{"compound": "Zr3O", "space_group": "R-3c", "system": "Bi_{Zr}, 1 in 24", "method": "N12", "near-Fermi-level density of states (DOS, window half-width ≈ 0.4 eV) [states/eV per atom]": 0.700}
{"compound": "CaCoF4", "space_group": "I41/a", "system": "(001) facet, 5.5 Å film", "method": "DFT-PBEsol", "electron affinity (EA) [eV]": 4.37}
{"compound": "Tl3TaS3Se", "space_group": "R3m", "system": "neutral Va_{Tl}, 32-atom cell, from the pure elements", "method": "AM05", "remark": "doubtful: it includes the strain energy of another functional's geometry", "formation energy [eV]": 1.74}
{"compound": "CaGe2O5", "space_group": "P-1", "system": "Re_{Ge} (site 1 of 3), 1 in 8", "method": "mBEEF", "remark": "doubtful: it includes the strain energy of another functional's geometry", "substitution energy E_sub [eV]": 2.10}
{"compound": "Ba2SrCaO4", "space_group": "P4/mmm", "method": "rSCAN", "effective mass of electrons [m0]": 0.53}
{"compound": "HfCl2Br2", "space_group": "P2/c", "system": "Te_{Br}, 1 in 12", "method": "DFT (r2SCAN)", "cell spin magnetic moment [Bohr magnetons]": 1, "max. atomic spin moment ms [Bohr magnetons]": 0.515}
{"compound": "Sr2CaIn4O9", "space_group": "R32", "method": "SevenNet-0+D3(BJ) (machine-learned potential)", "VRH shear modulus G [GPa]": 42.64, "Hill Young's modulus EH [GPa]": 114.7, "C11 [GPa]": 200.7, "C12 [GPa]": 109.0, "C13 [GPa]": 69.85, "C33 [GPa]": 212.2}
{"compound": "Cs2PdAuO4", "space_group": "Amm2", "method": "DFT-PBEsol", "E_form [eV/atom]": -0.87}
{"compound": "Sr2IrCdIn", "space_group": "Cm", "method": "DFT-PBEsol", "E_form [eV/atom]": -0.29}
{"compound": "Y2Ir4CuP3", "space_group": "P-4m2", "system": "neutral Va_{Cu}, 40-atom cell", "method": "hybrid DFT (HSE06)", "near-Fermi-level density of states (DOS, window half-width ≈ 0.4 eV) [states/eV per atom]": 0.226}
{"compound": "La2MnPd3Sb4", "space_group": "C222", "system": "As_{Sb} (site 2 of 3), 1 in 12", "method": "DFT-PBEsol", "remark": "not the ground state", "near-Fermi-level density of states (DOS, window half-width ≈ 0.4 eV) [states/eV per atom]": 0.546, "DOS spin polarization near EF [%]": -28.25, "cell spin magnetic moment [Bohr magnetons]": 11.32, "max. atomic spin moment ms [Bohr magnetons]": 3.559}
{"compound": "LuHOSe", "space_group": "P21/m", "method": "MACE-MPA-0 (machine-learned potential)", "mean atomic volume [A^3/atom]": 16.0}